1. Pb2ZrTiO6 in I4mm: HSE computed bandgap 3.64 eV
2. SrCuSb in P63/mmc: r²SCAN (remark: doubtful: the gap is so narrow that the bands may be crossed or inverted) computed bandgap 0.07 eV
3. AsB3InN3 in P3m1, no. 156: GGA-PBE computed bandgap 0.00 eV
4. Ge2Sc2Te5 in P-3m1, no. 164: GW (G₀W₀@PBE) computed bandgap 1.00 eV
5. Ni3Pd2 in Immm, no. 71, non-spin-polarized: DFT-LDA computed bandgap 0.00 eV
6. Nb2W5 in C2/m, no. 12, uniaxial strain ε = -1% along [100]: GGA-PBEsol computed bandgap 0.00 eV
7. Ga2InO6Y in P-3m1, no. 164, -3% (0001) biaxial strain: HSE06@PBE computed bandgap 3.72 eV
8. Sn4GeSi3 in Pmm2, +2.4% biaxial strain in the (010) plane: r²SCAN computed bandgap 0.00 eV